Computed values

Formula & Space group & System & Method & Remark & Result \\
\hline
Sn$_{2}$CuNi$_{8}$Au & P3m1, #156 & - & GGA-PBEsol & - & V/N 12 Å3/atom \\
YSeF & C2/m, #12 & - & rev-vdW-DF2 & without LO-TO splitting & highest phonon wavenumber at q = 0 (without LO–TO splitting) 346 1/cm \\
CdAg$_{2}$GeS$_{3}$Se & Cm, #8 & - & HSEsol & - & effective mass of electrons 0.15 m₀ \\
PtSn$_{2}$Te$_{6}$ & P$\bar{3}$m1, #164 & (10$\bar{1}$0) in-plane biaxial strain of -2.4% & rev-vdW-DF2 & doubtful & strain energy 7.438 meV per atom \\